Computed values

With DFT-HSE06, we obtain for BaAu2SiS3Se [P1] (ordering with P1 symmetry, 50% of pairs unlike) a length of lattice vector a of 6.353 Å, a lattice constant b of 6.476 Å, a length of lattice vector c of 6.548 Å, a calculated density of 5.901 g/cm³ and a mean nearest-neighbor separation of 2.347 Å.

Calculations on the barium strontium silver arsenide BaSrAgAs [F-43m] with DFT-PBEsol yield a lowest optical phonon frequency at Γ (imaginary shown as negative) of 72.89 cm^-1, an energy at which optical absorption first reaches 10 per micrometre of 0.566 eV, an optical reflectance for 589 nm light of 38.27 %, a n at 589 nm of 3.833, a 589 nm extinction coefficient of 1.215 and a n at 193 nm of 0.868.